{"compound": "substitutional Ru on Si sites at the (011) twin boundary of MnP-type NiSi", "system": "solute concentration at the boundary of 1 atom/0.66 nm²", "method": "PBEsol", "remark": "not checked against measurements", "solute segregation energy to the energetically preferred site from a substitutional site in bulk NiSi (negative if bound) [eV]": -0.15}